Crystal & Space group & Method & Remark & Total-energy difference E − E_I4mm [meV per atom] \\
\hline
NbSbTi & P4/nmm, #129 & WC & doubtful: it includes the strain energy of another functional's geometry & 14.19 \\
AgHfTi & P4/mmm, #123 & LAK & doubtful: it includes the strain energy of another functional's geometry & 4.70 \\